DFT results

According to optPBE-vdW, a (100)-oriented film of PdAu₄Ag₃ (about 10 Å thick ({110} on the underlying tetragonal axes), with Cu for the outermost Ag) has a density of states within about 0.2 eV of the Fermi level of 0.280 states/eV per atom.

At the DFT-HSE06 level, LaRuCo2 [R3m] shows a density of states within about 0.2 eV of the Fermi level of 0.477 states/eV per atom, a spin polarisation near the Fermi level of -7.59 % and a largest spin moment on one atom of 2.035 μB.

At the DFT-r2SCAN level, MnNiSTe [R3m, No. 160] shows a density of states within about 0.2 eV of the Fermi level of 0.438 states/eV per atom, a mean Fermi velocity of 4.218 10⁵ m/s, a spin polarisation near the Fermi level of 32.83 % and a largest spin moment on one atom of 4.099 μB.

At the DFT-r2SCAN level, L21 ZrNi₂Ga(110) (8.5 Å film) shows a density of states within about 0.2 eV of the Fermi level of 0.560 states/eV per atom.

At the DFT-r2SCAN level, Mn₂ZnC(112̄0) [R3̄m, No. 166] (5.6 Å film) shows a density of states within about 0.2 eV of the Fermi level of 0.554 states/eV per atom, a spin polarisation near the Fermi level of -20.78 % and a largest spin moment on one atom of 3.333 μB.

At the LDA+SOC level, L21 CrCo₂Ge shows a density of states within about 0.2 eV of the Fermi level of 0.765 states/eV per atom, a largest spin moment on one atom of 2.044 μB and a largest orbital moment on one atom, in size of 0.027 μB.

At the DFT-r2SCAN level, PtNi₅(101) [P4/mmm, No. 123] (12.5 Å film) shows a density of states within about 0.2 eV of the Fermi level of 0.941 states/eV per atom, a spin polarisation near the Fermi level of -64.97 % and a largest spin moment on one atom of 0.985 μB.

According to DFT-r2SCAN, IrPt₃(311) [Pm3̄m, No. 221] (11.7 Å film) has a density of states within about 0.2 eV of the Fermi level of 1.351 states/eV per atom.

At the DFT-HSE06 level, ZrNbAlC [P3̄m1, No. 164] shows a density of states within about 0.2 eV of the Fermi level of 0.263 states/eV per atom.

According to r²SCAN+SOC, IrRh2In4 [R-3m] has a density of states within about 0.2 eV of the Fermi level of 0.498 states/eV per atom.

According to DFT-PBEsol, a (112̄0)-oriented film of BaAuSn (about 12 Å thick) has a density of states within about 0.2 eV of the Fermi level of 0.613 states/eV per atom.

According to r²SCAN-L, TiPdNiSn(110) [F4̄3m, No. 216] (11.0 Å film) has a density of states within about 0.2 eV of the Fermi level of 0.890 states/eV per atom.